Simulation summary

Crystal; Symmetry; System; Theory; Remark; Result
La2Pt3AgSn4; P-4m2; Bi substituting for Sn (site 2 of 3), 1 in 16; GGA-PBEsol; -; substitutional energy 0.90 eV
Rb2OsCl4Br2(101) surface; I4/mmm; 11.6 Å film; HSE06; doubtful: this k-mesh is coarse for a metal; electron affinity (EA) 4.63 eV
ScCuGe; P31m; Si_Ge (next to 3 Cu and 6 Sc), 1 in 9; HSE06; -; substitutional energy 0.08 eV
Sr2Ag4ZnSn3; C222; Eu substituting for Sr, 1 in 6; r²SCAN; -; "DOS near E_F (about ±0.4 eV) 0.559 states/eV per atom; spin polarisation of the electronic states near the Fermi level 25.44 %; total spin magnetic moment of the cell 7.343 μ_B; maximum spin magnetic moment on a single atom 6.936 μ_B"
KLi2Sb; -; slab cut parallel to the (010) plane, about 14 Å thick (on the ordered crystal's own axes), with In for the outermost Li; r²SCAN; -; valence band maximum below the vacuum level 4.19 eV
V2IrCoGe2; Pm; -; r²SCAN; -; "a 6.925 Å; lattice parameter b 3.976 Å; unit-cell edge length c 13.24 Å"
Fr3CsCuBr3; Amm2; -; r²SCAN; -; ΔE_f -1.39 eV atom⁻¹
SrBi2Al2O7; R32; Ge_Al, 1 in 8; LAK; doubtful: the moment doesn't fit the electron count, so bands are partly filled on this k-mesh; "total spin magnetic moment of the cell 0.501 μ_B; maximum spin magnetic moment on a single atom 0.045 μ_B"
Cu4In5Sn3; I-42m; -; MACE-MPA-0 (machine-learned potential); -; "single-crystal elastic constant C44 15.37 GPa; max. Γ phonon freq. (computed cell) 138.9 cm⁻¹; ν_H 0.359; longitudinal sound velocity v_l (polycrystalline) 3.303 km s⁻¹; polycrystalline transverse sound velocity 1.550 km s⁻¹; elastic-constant Debye temperature T_D 184.3 K"
Na2CdGeSe4; I-4; Sb substituting for Ge, 1 in 4; GGA-PBEsol; -; substitutional energy 1.20 eV
SrAgBiSe3(010) surface; P2_1/m; 4.2 Å film; HSE06; -; "average distance from each atom to its closest neighbor 2.700 Å; film thickness measured between the outermost atomic centers 3.072 Å; separation of the closest pair of atoms 2.635 Å"
In3Ga2AlSb6; P-4m2; -; HSE06; -; "theoretical widest band gap in the vicinity of the Fermi level 0.593 eV; theoretical energy of the lowest unoccupied state relative to the highest occupied state 0.593 eV"
Lu4NO3; Pm-3m; -; r²SCAN; -; DOS near E_F (about ±0.4 eV) 0.299 states/eV per atom
Ba2SrSnO; P4/mmm; -; LDA; doubtful: it includes the strain energy of another functional's geometry; ΔH_mix relative to Ba3SnO (Pm-3m) and Sr3SnO (Pm-3m) 22.60 meV per atom
Ti3In(111) surface; Pm-3m; 11.9 Å film; r²SCAN; -; specific surface energy 1.78 J/m^2
DyNi2P2; I4/mmm; -; WC; -; net magnetic moment μ 0.95 μB/atom
CaC2-type BaO2; -; Be_O, 1 in 32; DD-r2SCANH; doubtful; theoretical widest band gap in the vicinity of the Fermi level 3.049 eV
PdCu2Au4; P4/mmm; -; EAM (force field); -; ΔH_mix relative to PdAu6 (P4/mmm) and PdCu6 (P4/mmm) -79.17 meV per atom
BaAg2InSe4; I-42m; neutral V_Ba, 32-atom cell, from the pure elements; GGA-PBEsol; -; defect formation energy 6.00 eV
NiPbF6(10-10) surface; R-3; 4.5 Å film; GGA-PBEsol; -; valence band maximum below the vacuum level 7.25 eV
ZrNbSn; I4/mmm; -; r2SCAN+D3(BJ)-ATM; -; V/N 21.0 A^3/atom
BaZn2Bi2; I4/mmm; neutral Ba interstitial, 25-atom cell; AM05; -; DOS near E_F (about ±0.4 eV) 0.344 states/eV per atom
Ta2V2C3; C2/m; -; PET-OMAD-S (machine-learned potential); -; V/N 11.1 A^3/atom
MgHfAs2; R-3m; (11-20) surface, 7.6 Å film; HISS+SOC; -; theoretical energy gap 1.01 eV
PtAg2Cu3; Pmmm; -; r²SCAN; -; DOS near E_F (about ±0.2 eV) 0.289 states/eV per atom
RbMgSbBr6(11-20) surface; P312; 3.5 Å film; HSEsol; doubtful: the cell's symmetry or starting geometry may have kept it from a lower structure; electron affinity (EA) 4.07 eV
Hf5CuZn4; P4/mmm; (110) surface, 9.2 Å film; HSE06; -; theoretical energy gap 0.00 eV
Ta5Mo3; I4mm; W_Ta (site 1 of 4), 1 in 20; TM; -; DOS near E_F (about ±0.4 eV) 0.852 states/eV per atom
SrAgGe3; I4mm; (100) surface, 6.8 Å film; GGA-PBEsol; -; specific surface energy 0.68 J/m^2
NaRhSe2(11-20) surface; R-3m; 3.8 Å film; GGA-PBEsol; doubtful; work function φ 4.19 eV
Zr3Se2Te4; P-3m1; Ta_Zr (next to 6 Te), 1 in 12; LDA; doubtful: it includes the strain energy of another functional's geometry; substitutional energy 1.83 eV
Ta5B2Si; Fmmm; Ge substituting for Si, 1 in 4; r²SCAN; -; "a 8.799 Å; lattice parameter b 8.803 Å; unit-cell edge length c 11.57 Å; doped-site bond distance d_avg, averaged over the 10 nearest neighbours 2.717 Å; relative change in mean atomic volume 0.387 %"